Formula; Case; Method; Remark; Result
InGaZnO4 (amorphous); "O atom (bonded to 3 Ga; 2.92 Å from the defect) at an O vacancy (charge 0; the missing O was bonded to 2 Ga and 1 Zn; nearest metals Ga at 2.3 Å, Zn at 2.7 Å, Ga at 3.1 Å, Ga at 3.2 Å and Zn at 3.5 Å)"; r²SCAN; "not checked against measurements; a learned potential made the glass; includes a lasting rearrangement of the glass; with the core hole its sign may differ"; "initial-state ΔBE(O 1s) vs. the O mean in the defect-free film 0.69 eV; initial-state O 1s core-level binding energy shift relative to the same atom in the defect-free structure 0.56 eV"
adsorbed Al(iPr-MeAMD)(C2H5)2 on NiAl(110) with both Al and Ni in the top layer; iPr-amd: N,N'-diisopropylacetamidinate; rev-vdW-DF2; -; "zero-point energy change on adsorption (ΔZPE) 0 eV; net adsorbate charge (Bader partitioning of the electron density) -0.10 e; ΔΦ_ads at an area of 1.64 nm² per adsorbate -0.22 eV; wavenumber of the stiffest harmonic adsorbate mode 3022 cm^-1"